Simulation summary

1. amorphous Si3N4 with 4.3×10¹⁴ cm⁻² NH2 and 4.3×10¹⁴ cm⁻² NH, MoO2Cl2 adsorbed on a full inhibitor layer of butylamine (bound by BuNH2 → C4H11N*; 1.7 per nm²), 1.16 nm² surface unit cell: optB88-vdW//r²SCAN+rVV10 (remark: not checked against measurements; one patch of a glass that a learned potential made; the slab has a lower form) molecular adsorption energy (negative if bound) -1.85 eV
2. amorphous SiO2 with 4.1 OH per nm², (cyclopentadienyl)tris(dimethylamido)hafnium adsorbed on a full inhibitor layer of acetic acid (bound by AcOH + OH* → C2H3O2* + H2O; 3.4 per nm²), 1.45 nm² cell: HSE06-D3(BJ)//r²SCAN+rVV10 (remark: not checked against measurements; one patch of a glass that a learned potential made; the slab has a lower form) molecular adsorption energy (negative if bound) -0.82 eV